DFT results

C inserted interstitially at a Σ3 symmetric tilt grain boundary in BCC Mo (boundary plane (111), tilt axis [1-10]) (0.17 nm² of boundary per C atom, tensile test along the boundary normal at T = 0 K, in-plane lattice constants held fixed, 30-site bicrystal, shortest in-plane dimension 4.5 Å, boundary separation 14 Å) was studied in DFT (PBEsol) (remark: not checked against measurements; the boundary with C gave way in part first, so it may depend much on the loading steps; too small to tell from the scatter between runs), where its change in ideal tensile strength (ITS) with respect to the undoped grain boundary equals 4.0 %.

C inserted interstitially at a Σ3 symmetric tilt grain boundary in BCC W (boundary plane (111), tilt axis [1-10]) (0.17 nm² of boundary per C atom, tensile test along the boundary normal at T = 0 K, in-plane lattice constants held fixed, 30-site bicrystal, shortest in-plane dimension 4.5 Å, boundary separation 14 Å) was studied in r2SCAN meta-GGA (remark: not checked against measurements; the boundary with C gave way in part first, so it may depend much on the loading steps; too small to tell from the scatter between runs), where its change in ideal tensile strength (ITS) with respect to the undoped grain boundary equals 1.4 %.

a substitutional antimony impurity at the Σ5 (210)[001] symmetric tilt grain boundary in face-centered cubic copper (0.14 nm² of boundary per Sb atom, tensile test along the boundary normal at T = 0 K, in-plane lattice constants held fixed, 30-site bicrystal, shortest in-plane dimension 3.6 Å, boundary separation 12 Å) was studied in DFT (PBEsol) (remark: not checked against measurements), where its change in ideal tensile strength (ITS) with respect to the undoped grain boundary equals -29.3 %.